First-principles data

We ran PBE+D3(BJ) on orthorhombic MoW₃S₈ (Imm2) (+2% uniaxial strain along [100], other dimensions held) and found that its hole effective mass (harmonic mean over directions) is 0.634 m₀, its E_strained − E_unstrained is 4.902 meV per atom and its uniaxial normal stress (compression negative) is 4.588 GPa.
We ran LDA on tetragonal TiHg₂Se₄ (I4̄) and found that its ρ_calc is 7.155 g/cc, its mean nearest-neighbour (NN) spacing is 2.456 angstrom, its cell length a is 5.646 angstrom, its lattice parameter c is 11.14 angstrom and its mean distance between the titanium site and the 4 closest atoms is 2.384 angstrom.
We ran PBEsol0 on chalcostibite-type CuSbSe₂ and found that its computed band gap E_g is 1.84 eV. As measured, it has a band gap of 1.09 eV.
When ZnSnSe2 (Imma) is calculated with optB88-vdW, the formation energy from the elements is -0.27 eV atom⁻¹.
We ran GGA-PBE on AgAl5 (P2/m) and found that its ρ_calc is 4.016 g/cc, its mean nearest-neighbour (NN) spacing is 2.828 angstrom, its cell length a is 4.962 angstrom, its unit-cell parameter b is 2.917 angstrom, its lattice parameter c is 6.936 angstrom and its conventional unit-cell parameter β is 90.15 °.
We ran GGA-PBEsol on TlBiCr2O6 (Pmm2) and found that its N(E) within ~0.2 eV of E_F is 0.454 states/eV per atom, its spin polarization near the Fermi level is 99.99 % and its largest atomic spin magnetic moment is 1.933 μ_B.
We ran r²SCAN on trigonal ScYLa₂O₆ (P3m1) and found that its hole effective mass (harmonic mean over directions) is 4.211 m₀.
When trigonal Cu₂AsCl (P3m1) (+1% biaxial strain in the (0001) plane) is calculated with GGA-PBE, the N(E) within ~0.2 eV of E_F is 0.402 states/eV per atom and the Fermi velocity averaged over the Fermi surface is 4.648 10⁵ m/s.